DFT results

## Ca₄Re₇O₂₈ [C2/c, No. 15]
r2SCAN meta-GGA results
volume: 15 Å³/atom

## Cs2InAlF6 [Fm-3m]
derived from HSE06, and from the study of self-trapping (r²SCAN+rVV10, with the carrier's self-interaction removed) results
calculated band gap less the depth of the self-trapped hole's level: 1.65 eV

## Sc₅O₃N₃ [Cmcm, No. 63]
r2SCAN meta-GGA results
density: 4.21 g/cm³
energy above competing phases: 86 meV/atom
cohesive energy: 6.77 eV/atom

## MoB₄ (molybdenum tetraboride) [R3̄m, No. 166]
DFT-LDA results
density: 5.79 g/cm³
energy above competing phases: 43 meV/atom
states at Fermi level: 0.16 per eV per atom
measured: MoB4 (hexagonal): density = 6.18 g/cm³ (theoretical density)

## Fe₂GaV₃O₁₂ [P1̄, No. 2], (011̄) face
r²SCAN+U results
surface energy: 0.5 J/m2

## Ba10CuB5N12 [P4/mmm], (110) surface
r2SCAN meta-GGA results
remark: perhaps lowered by a distortion
surface energy: 1.5 J/m2

## Al4SiO8 [P21/c]
r2SCAN meta-GGA results
density: 4.06 g/cm³
cohesive energy: 6.36 eV/atom
measured: Al4SiO8 (2:1 mullite, Pbam): density = 3.125 g/cm³ (298 K, X-ray diffraction)

## Ni₂CuB₂ [P3̄m1, No. 164]
r2SCAN meta-GGA results
energy of formation: 0.0 eV/atom

## CoGa₄ [R3̄m, No. 166]
r2SCAN meta-GGA results
remark: another defect is cheaper
energy of the cheapest swap of two unlike atoms: 1.95 eV

## SO₂ (sulfur dioxide) [Aea2, No. 41], hydrogen interstitial defect
the study of a defect in DD-RSH-CAM (with r²SCAN+rVV10's lattice and size correction) results
interstitial hydrogen's donor level below the conduction-band bottom, by DD-RSH-CAM: 3.31 eV
defect's acceptor level by DD-RSH-CAM, above the valence-band top: 6.04 eV
defect's deepest level by DD-RSH-CAM, from the nearer band edge: 3.31 eV
formation energy of interstitial H⁺ at the valence-band top, from H2 gas, by DD-RSH-CAM: -3.09 eV

## CsHf₄Ti₂Si₁₀Te₂ [Pmm2, No. 25]
r²SCAN+rVV10 results
bulk modulus: 98 GPa

## Ti₄CuAu₃ [Pmm2, No. 25], (010) face
r2SCAN meta-GGA results
surface energy: 1.6 J/m2